## BN in F-43m, Fe on B's site, charge -1, spin 2, about D2d symmetry, nucleus: N with 3 B at 1.50 to 1.51 Å and 1 Fe at 1.84 Å, 1.84 Å from the atom with the most spin, mean of 4 alike
DD-PBE0 on HSE06 geometries results
isotropic part of the nitrogen-14 hyperfine tensor: 0.33 MHz
nitrogen-14 anisotropic hyperfine parameter (A∥ − a)/2: 1.11 MHz
C<sub>Q</sub>(¹⁴N): -2.45 MHz
net spin within the atom's Voronoi cell: 0.086 electrons

## wurtzite AlN, gallium-for-aluminum substitution next to a vacancy on the aluminum sublattice, charge -2, spin 1/2, about Cs symmetry, nucleus: N with 3 Al at 1.79 to 1.80 Å, 3.49 Å from the atom with the most spin
hybrid DFT (HSE06) results
remark: rough, as it's sensitive to the k-mesh
isotropic part of the nitrogen-14 hyperfine tensor: 1.13 MHz
nitrogen-14 anisotropic hyperfine parameter (A∥ − a)/2: 1.18 MHz

## wurtzite GaN in P63mc, In on Ga's site next to Li on Ga's site, charge -1, spin 1/2, about Cs symmetry, nucleus: N with 3 Ga at 1.94 Å and 1 Li at 2.36 Å, with the most spin
PBEsol on HSE06 geometries results
isotropic part of the nitrogen-14 hyperfine tensor: 17.1 MHz
nitrogen-14 anisotropic hyperfine parameter (A∥ − a)/2: 23.9 MHz
C<sub>Q</sub>(¹⁴N): 1.88 MHz
net spin within the atom's Voronoi cell: 0.515 electrons